formula & space group & system & method & remark & result \\
\hline
hafnon (hafnium(IV) silicate) & - & hafnium vacancy complexed with fluorine incorporated on the oxygen sublattice, charge -1, C1 symmetry, local vibrational mode: the 3rd highest of 3 found about its light atoms, in a phonon gap & r2SCAN & its lab check passed, but had no case like this; may lie within the host's longitudinal optical band & isotope shift of the harmonic wavenumber (¹⁸O in place of ¹⁶O at the defect's O) -8.0 cm-1 \\
zinc-blende SiGe & F-43m & P on Ge's site next to interstitial O, an ordered alloy, charge -1, C2v symmetry, local vibrational mode: the 2nd highest of 8 & r2SCAN & - & isotope shift of the harmonic wavenumber (¹⁸O in place of ¹⁶O at the defect's O) -15.6 cm-1 \\
zinc-blende InP & F-43m & O on P's site next to O on P's site, charge +2, C2v symmetry, local vibrational mode: the highest of 6, shared by the defect's O and O & r2SCAN & the structure may be metastable in r2SCAN & isotope shift of the harmonic wavenumber (¹⁸O in place of ¹⁶O at both of the defect's O) -22.1 cm-1 \\
cubic gallium monoarsenide & - & boron incorporated on the gallium sublattice complexed with an arsenic-on-gallium antisite defect, charge +2, Cs symmetry, local vibrational mode: the highest of 3 & r2SCAN & - & isotope shift of the harmonic wavenumber (¹⁰B in place of ¹¹B at the defect's B) 23.5 cm-1 \\
zinc-blende gallium monophosphide & - & hydrogen at an interstitial site complexed with hydrogen at an interstitial site, charge 0, D2d symmetry, local vibrational mode: the 3rd highest of 3, mainly a rattling of the whole H2 molecule & r2SCAN & - & isotope shift of the harmonic wavenumber (D in place of H at both of the defect's H) -181.2 cm-1; harmonic H/D wavenumber ratio (D in place of H at both of the defect's H) 1.377 \\
wurtzite gallium mononitride & P63mc, no. 186 & indium incorporated on the gallium sublattice complexed with boron incorporated on the gallium sublattice, charge +1, C1 symmetry, local vibrational mode: the 2nd highest of 9 & r2SCAN & - & isotope shift of the harmonic wavenumber (¹⁰B in place of ¹¹B at the defect's B) 27.4 cm-1 \\
wurtzite ZnO & P63mc & Li on Zn's site next to Si on Zn's site, charge +1, Cs symmetry, local vibrational mode: the 4th highest of 8 found about its light atoms, mostly of atoms other than the defect's Si and Li & r2SCAN & its lab check passed, but had no case like this; further local modes may be missing & isotope shift of the harmonic wavenumber (³⁰Si in place of ²⁸Si at the defect's Si) -0.7 cm-1 \\
rutile tin(IV) oxide & P42/mnm, no. 136 & zinc incorporated on the tin sublattice complexed with nitrogen incorporated on the oxygen sublattice, charge +2, C1 symmetry, local vibrational mode: the 2nd highest of 2 found about its light atoms, an asymmetric O-N-O stretch & r2SCAN & its lab check passed, but had no case like this & isotope shift of the harmonic wavenumber (¹⁵N in place of ¹⁴N at the defect's N) -12.7 cm-1 \\
CuAu-type InGaAs2 & - & arsenic vacancy complexed with silicon incorporated on the gallium sublattice, In and Ga in alternate (001) planes (the real alloy is mostly random), charge 0, Cs symmetry, local vibrational mode: the highest of 3 & r2SCAN & - & isotope shift of the harmonic wavenumber (³⁰Si in place of ²⁸Si at the defect's Si) -7.1 cm-1 \\
ZnTe (zinc telluride) & F-43m, no. 216 & hydrogen at an interstitial site complexed with a zinc vacancy, charge -1, C3v symmetry, local vibrational mode: the 2nd highest of 2, a bend or wag of H across its bond to Te, 2-fold degenerate & r2SCAN & - & isotope shift of the harmonic wavenumber (D in place of the defect's H) -106.8 cm-1; harmonic H/D wavenumber ratio (D in place of the defect's H) 1.382 \\
cubic Sc2O3 & Ia-3 & Al on Sc's site next to N on O's site, charge +4, C1 symmetry, local vibrational mode: the 2nd highest of 6 found about its light atoms, an asymmetric O-N-O stretch & r2SCAN & its lab check passed, but had no case like this & isotope shift of the harmonic wavenumber (¹⁵N in place of ¹⁴N at the defect's N) -21.1 cm-1 \\
sphalerite zinc monoselenide & - & lithium incorporated on the zinc sublattice complexed with lithium incorporated on the zinc sublattice, charge 0, Cs symmetry, local vibrational mode: the highest of 4 & r2SCAN & - & isotope shift of the harmonic wavenumber (⁶Li in place of ⁷Li at both of the defect's Li) 38.2 cm-1 \\